Calculated properties

## ordered Ta0.25Nb0.75P (space group C2, No. 5)
PBEsol results
remark: without LO-TO splitting
maximum zone-center phonon frequency (no LO-TO splitting): 413 cm-1